Calculated properties

ωB97M-V/SMD//B3LYP-D4 run on intermediate state in Ge-Si bond cleavage by NH₂O⁻(aq) in SiGe represented by the cluster GeH(SiH₃)(OH)-SiH₃, 3 further explicit waters, etchant at 1 mol/L, direct path with no adduct; at this point: with the bond broken and a new group on the center finished: IAO atomic charge at the Ge centre = 0.99 e, intrinsic atomic orbital (IAO) charge of the departing silicon = -0.28 e